## α-cristobalite SiO2(101) with 2.4 OSiMe3 and 2.4 OH per nm², C atom (in a molecule with no bond to the surface; bonded to H, C and N; 0.5 Å above the adsorbate-free surface's top heavy atom) of intact adsorbed imidazole, coverage 0.61 per nm²
HSE06 ΔSCF on r2SCAN+rVV10 geometries results
remark: its lab check passed, but had no case like this; one of several forms of this termination
binding energy E_b of the carbon 1s level with respect to the vacuum level of the surface without adsorbates (calibrated to one measured line): 290.78 eV